{"compound": "lithium lead uranium bromide Li₂PbUBr₈", "space_group": "P1̄", "method": "HSE06 hybrid DFT", "theoretical E_g (direct) [eV]": 2.78}
{"compound": "BaSrRhCu intermetallic", "space_group": "R3m", "method": "r2SCAN+rVV10", "formation enthalpy [eV per atom]": -0.18}